barium strontium indium oxide Ba2SrInO (P4/mmm, No. 123) / r²SCAN / calculated band-gap energy: 0.00 eV
potassium copper telluride KCuTe (Cmcm, No. 63) / HSE (remark: doubtful: the cell isn't fully relaxed) / calculated band-gap energy: 2.68 eV